At the HSE06 level, Ca on Al's site next to a vacancy of N in wurtzite AlN in P63mc (net spin 1 μB at charge -1 and 0 μB at charge -2) (remark: such barriers missed their lab check, and real ones can be far lower) shows a classical capture barrier from the configuration-coordinate curves (electron capture at charge -1) of 0.04 eV and a Marcus capture barrier (electron capture at charge -1) of 0.04 eV.
At the RPBE level, SrF2 in Fm-3m (fluorite-type structure, in tension along [100], other stresses relaxed) (remark: past the first instability in r2SCAN) shows a true tensile stress (at 17.5% tensile strain) of 14.8 GPa, a true tensile stress (at 20% tensile strain) of 16.6 GPa, a true tensile stress (at 22.5% tensile strain) of 18.3 GPa, a true tensile stress (at 25% tensile strain) of 19.9 GPa, a true tensile stress (at 27.5% tensile strain) of 21.3 GPa and a true tensile stress (at 30% tensile strain) of 22.6 GPa.
According to HSE06 on r2SCAN geometries, bulk ZnSe (F-43m) in which 3.12% of the selenium sites are occupied by iodine (impurity density 6.9×10²⁰ cm⁻³) (periodic neutral impurities, r2SCAN lattice of the undoped host, spin-orbit coupling neglected) (remark: this method missed its lab check) has a rise of the absorption edge (undoped host with as many electrons in rigid bands) of 1.325 eV, an optical effective mass (undoped host with as many electrons in rigid bands) of 0.370 m_e and a unscreened plasma energy (undoped host with as many electrons in rigid bands) of 1.60 eV.
At the HSE06 ΔSCF on r2SCAN+rVV10 geometries level, an N atom (in C6H18HfN3; bonded to 2 C and Hf; one of 3 alike) of the adsorbed product of the step Hf(NMe2)4 → Hf(NMe2)3* + NMe2* on clean InAs(110) (adsorbed at an areal density of 0.64/nm²) (remark: its lab check passed, but had no case like this; the product may have lower forms) shows a core-level N 1s binding energy (from the vacuum level of the adsorbate-free surface, calibrated to one measured line) of 402.80 eV.
According to RPBE, GaP in P63mc (wurtzite phase) has a lattice constant a of 3.917 Å and a lattice constant c of 6.450 Å.
At the LAK on r2SCAN geometries level, a hydroxyl's H at an O vacancy holding two H (charge +2) in amorphous 1:4:1 indium-gallium-zinc oxide (remark: such values missed their lab check, which had only other elements; a learned potential made the glass; some sites aren't minima in HSE06; some sites include a lasting rearrangement of the glass) shows a size of the quadrupole coupling C_Q of ²H (mean over 9 sites) of 0.233 MHz, a size of the quadrupole coupling C_Q of ²H (lowest of 9 sites) of 0.169 MHz, a size of the quadrupole coupling C_Q of ²H (highest of 9 sites) of 0.289 MHz and a scatter (1σ) of the size of the quadrupole coupling C_Q of ²H (over 9 sites) of 0.034 MHz.
According to one-shot HSE06 on r2SCAN+rVV10 orbitals and geometries, an m-HfO2 (001) slab in vacuum (P21/c, 6 cation layers) (2×1 cell, bare, doped with 1 N for O and 1 F for O per 53 Å² cell, dopants in the outermost cation layer) (remark: not checked against measurements) has a solution energy (taking up HF and NH3 and giving off H2O) of 0.905 eV per N.
According to DD-PBE0 on HSE06 geometries, a defect pair of a Mn-on-Ga substitution and a F interstitial in wurtzite GaN in P63mc (charge -1, spin 2, about Cs symmetry, nucleus: Ga with 4 N at 1.89 to 1.96 Å, 3.23 Å from the atom with the most spin, mean of 2 alike) (remark: the isotropic part lacks core polarization) has an isotropic ⁶⁹Ga hyperfine coupling a of 9.47 MHz and an axial ⁶⁹Ga hyperfine coupling b (A∥ = a + 2b) of 0.75 MHz.
At the B3LYP-D4/C-PCM level, the first intermediate in the aqueous cleavage of the Si-C bond of Si(OH)2F-CH3 (a cluster model of a low-k organosilicate) by NH2O⁻ (3 further explicit waters, etchant at 1 mol/L, associative path; at this point: adduct) shows a Si-C distance (bond to the leaving group) of 1.875 Å.
At the r2SCAN+rVV10//rev-vdW-DF2 level, SiHCl3* → SiHCl2* + Cl* on Si-terminated tetragonal WSi2(112) with 14.5 preadsorbed Si atoms/nm² (A = 1.24 nm²) (remark: not checked against measurements; an adsorbed state may be short-lived; the surface itself rearranges; the search may have missed a lower arrangement of the layer) shows a reaction energy (each species adsorbed separately) of -1.49 eV.
According to DD-r2SCAN + one-dimensional multiphonon theory with HSE06 coupling, a Pd-on-Ga substitution in β-Ga2O3 (Ga site in a shell of 6 O, mean radius 2.00 Å, charge states 0 and -1 with net moments of 1 μB and 2 μB respectively) (remark: the host also self-traps holes; from an extrapolated curve; other routes probably dominate; such values missed their lab check badly, and real capture can be far faster) has a direct multiphonon capture cross-section at 300 K (hole capture at charge -1) of 7.7e-24 cm².
At the r2SCAN+rVV10 level, Pr-doped tetragonal (P42/nmc) Hf0.5Zr0.5O2 with Pr on 6.25% of cation sites and compensating vacancies on 1.56% of O sites (zero pressure, one Hf15Zr15Pr2O63 SQS) (remark: the tetragonal cell is distorted, and is tetragonal only on average) shows an effective coordination number of Pr of 7.1, a mean bond length of Pr of 2.393 Å, an effective coordination number of Hf of 6.4, a mean bond length of Hf of 2.127 Å, an effective coordination number of Zr of 6.7 and a mean bond length of Zr of 2.156 Å.
According to HSE06+rVV10 on r2SCAN+rVV10 geometries, one Zr atom on a free-standing octahedral (1T) HfSe2 monolayer missing one Se atom from its upper face (adsorbed state reached from the upper face, periodic substrate layer of 47 atoms) has a highest filled level relative to the vacuum (on the atom's side) of -4.95 eV and a lowest empty level relative to the vacuum (on the atom's side) of -4.37 eV.
At the ωB97M-V/C-PCM//B3LYP-D4 level, the cleavage of the Si–Ge bond by aqueous F⁻ in the SiH2(GeH3)-GeH3 cluster model of SiGe (extra explicit waters: 4, etchant: 1 M, mechanism: associative) (remark: this method missed its lab check; the change with temperature is unreliable; ωB97M-V's barriers for Ge and SiGe are far above those from measured etch rates) shows a log10 of the Eyring rate per bond in s⁻¹ (80 °C, 1 mol/L of etchant) of 1.6.
According to G0W0@ωB97X-D3(BJ)//ωB97X-D3(BJ), gaseous Ir(PF3) (name: (trifluorophosphine)iridium) (remark: not checked against measurements) has a binding energy of occupied level 13 (counted from the highest, with levels of like energy grouped) of 22.4 eV, a binding energy of occupied level 14 (counted from the highest, with levels of like energy grouped) of 38.0 eV and a binding energy of occupied level 15 (counted from the highest, with levels of like energy grouped) of 39.6 eV.
At the r2SCAN with a full core hole level, an O atom (neighbours Ga at 1.98 Å (which has 4 O), In at 2.15 Å (5 O), In at 2.22 Å (5 O), In at 2.27 Å (5 O); 2.7 Å from the defect) at an O vacancy (charge 0; the missing O was bonded to 4 In; nearest metals In at 1.5 Å, In at 2.2 Å, In at 2.2 Å, In at 2.5 Å and In at 3.7 Å) in amorphous In-Ga-O with In:Ga = 3:1 (remark: such values missed their lab check; a learned potential made the glass) shows a shift of the onset of the O K-edge absorption (relative to the same atom without the defect) of -0.65 eV and a shift of the centroid of the O K-edge absorption (relative to the same atom without the defect) of -0.05 eV.
According to LC-ωPBE-D3(BJ)/SMD//B3LYP-D4, HBr-mediated In–Sb bond scission in the InSb model cluster In(OH)2(H2O)-SbH2 in water (3 additional explicit water molecules, 1 M preassociated etchant, incoming ligand binds to the metal first) (remark: this method missed its lab check; the change with temperature is unreliable; the metal has fewer neighbors than in many solids, so may react far more easily than its film; the metal may hold too few waters; ωB97M-V's barriers on metals are below measured ones) has a log10 of the Eyring rate per bond in s⁻¹ (80 °C, 1 mol/L of preassociated etchant) of -4.7.
At the HSE06 on r2SCAN+rVV10 geometries level, a substrate-free cubic CeO2 film (Fm-3m fluorite phase, (100) orientation, 6 cation layers) (1 HCl adsorbed on each surface per 29 Å² cell) (remark: not checked against measurements; sensitive to the arrangement of H; the k-mesh can miss a band edge) shows an ionisation energy (mean of both faces) of 8.49 eV, an electron affinity (mean of both faces) of 5.41 eV and a calculated band gap (counting any surface states) of 3.08 eV.
At the optB88-vdW//rev-vdW-DF2 level, dissociation of adsorbed AlCl2F into AlCl2* and F* on Al-terminated Ni2Al3(10-11) (remark: this method puts whole depositions too far uphill) shows a reaction energy (each species adsorbed separately) of 0.33 eV.
According to DD-RSH-CAM, a Si interstitial in GeAsSe in Pnna (remark: a lower state may be missing; the guest may have taken a host atom's site; this method missed its lab check) has a transition level above valence band (0/-2) of 1.80 eV and a transition level below conduction band (0/-2) of 0.66 eV.
According to LAK on r2SCAN geometries, an O atom (bonded to 3 Ga at 1.89 to 1.91 Å) in amorphous Ga-Zn-O with Ga:Zn = 5:1 (quenched structure 4, no defects) (remark: such values missed their lab check; a learned potential made the glass) has a quadrupole coupling C_Q of ¹⁷O of 5.73 MHz.
At the harmonic transition-state theory on r2SCAN+rVV10//rev-vdW-DF2 level, the reaction Al(C2H5)3Cl* + TiCpCl2* → Ti(C2H5)CpCl2* + Al(C2H5)2Cl* on Al-terminated Al3Ti(110) (remark: the same calculation in rev-vdW-DF2 missed its lab check on barriers; may include the slab's own magnetism; only an estimate, as no saddle converged) shows a log10 of the forward rate constant in s⁻¹ (200 °C, per site at unit coverages) of -7.6, a log10 of the forward rate constant in s⁻¹ (300 °C, per site at unit coverages) of -4.2 and a log10 of the forward rate constant in s⁻¹ (400 °C, per site at unit coverages) of -1.8.
At the r2SCAN+rVV10 level, the reaction SiH2Cl2 → SiH2Cl* + Cl* (dissociative adsorption) on Re(0001) clean surface (surface supercell of 1.05 nm²) shows a zero-point correction to the activation barrier (from the adsorbed state) of -0.02 eV, a zero-point correction to the transition-state energy (relative to the separated reactants) of -0.06 eV, a zero-point correction to the adsorption energy before reaction of -0.04 eV and a zero-point correction to the reaction energy (from the separated reactants to the product) of -0.04 eV.
According to HSE06, P on Ge's site next to a vacancy of Ge in diamond-cubic Ge in Fd-3m (at the measured lattice, charge -2, spin 1/2, about Cs symmetry, nucleus: P with 3 Ge at 2.38 Å, part of the defect, 3.62 Å from the atom with the most spin) (remark: probably depends on the cell's size; sensitive to the k-mesh; the isotropic part lacks core polarization) has an isotropic ³¹P hyperfine coupling a of -7.63 MHz and an axial ³¹P hyperfine coupling b (A∥ = a + 2b) of 0.60 MHz.
According to PBEsol, a random distribution of Ge on the W sublattice of W in Im-3m (6.0 for every 100 atomic sites of the perfect crystal) has a density of 19.0 g/cm³ and a volume change from the perfect crystal with as many sites (uncertain by 0.5 points or more) of -0.4 %.
At the PBEsol on HSE06 geometries level, Ag on Zn's site next to a vacancy of O in wurtzite ZnO in P63mc (charge 0, spin 1/2, about Cs symmetry, nucleus: Zn with 3 O at 1.94 to 1.95 Å, 2.77 Å from the atom with the most spin, mean of 2 alike) (remark: this charge is never the stable one) shows a quadrupole coupling eQVzz/h of ⁶⁷Zn of 34.1 MHz and a net spin on the atom (in its Voronoi cell) of 0.106 electrons.
According to r2SCAN, a defect pair of an In-on-Zn substitution and a Li-on-Zn substitution in zinc blende ZnSe in F-43m (charge 0, Cs symmetry, local vibrational mode: the 3rd highest of 3, mainly a stretch of Se-Li) has a harmonic wavenumber of 367 cm-1, a harmonic wavenumber (64-site cell, one k-point) of 368 cm-1 and a harmonic wavenumber (⁶Li in place of ⁷Li at the defect's Li) of 395 cm-1.
According to r2SCAN on r2SCAN+rVV10 geometries, a surface Si atom (bonded to 3 N, and to C of the adsorbate; 0.2 Å below the adsorbate-free surface's top heavy atom) beside intact adsorbed HfCp(NMe2)3 on bare (0001) β-Si3N4 (adsorbed at an areal density of 0.67/nm²) (remark: the surface is metastable, as it has a lower form; partly dissociated, with a bond stretched by over 18%; at best metastable, as a reacted form is lower) has a Bader charge of Si (ground state) of 2.97 e and a Bader charge of Si (with the core hole, counting its charge) of 2.58 e.
At the HSE06 at r2SCAN's lattice level, Be on Ga's site next to O on As's site in zinc-blende GaAs in F-43m (charge 0, C3v symmetry, local vibrational mode: the 2nd highest of 3, 2-fold degenerate) shows a harmonic wavenumber (64-site cell, one k-point) of 401 cm-1.
According to binary-encounter-Bethe (BEB) theory on G0W0 levels//ωB97X-D3(BJ), gaseous Se(NH2)(NEtMe) (name: amido(ethylmethylamido)selenium) (remark: not checked against measurements) has a total electron-impact ionization cross section at 10 eV of 0.520 Å², a total electron-impact ionization cross section at 12 eV of 1.53 Å², a total electron-impact ionization cross section at 15 eV of 3.62 Å², a total electron-impact ionization cross section at 20 eV of 7.78 Å², a total electron-impact ionization cross section at 30 eV of 13.7 Å² and a total electron-impact ionization cross section at 50 eV of 18.2 Å².
According to r2SCAN+rVV10, the band of the C-H stretch of CH2 bonded to C and N (mixed with the antisymmetric C-H stretch of CH2 bonded to two C; the highest in wavenumber of 3 such; one mode per cell) at the reacting site after the step O-H* + SiMe3(NC4H8) → O-SiMe2(NC4H8)* + CH4 on α-cristobalite SiO2(101) with a single-silanol density of 4.9 nm⁻² (simulation cell of 1.6 nm²) (remark: such values missed their lab check in r2SCAN+rVV10; the product may have lower forms) has a harmonic wavenumber of 3115 cm-1, an anharmonic wavenumber (Morse estimate) of 2980 cm-1 and a harmonic wavenumber with D in place of H of 2307 cm-1.
At the r2SCAN with semicore states level, a Ga atom (bonded to 4 O at 1.84 to 1.89 Å) in amorphous Ga-Zn-O with Ga:Zn = 1:1 (quenched structure 3, no defects) (remark: such values missed their lab check; a learned potential made the glass) shows a quadrupole coupling C_Q of ⁷¹Ga of 11.8 MHz.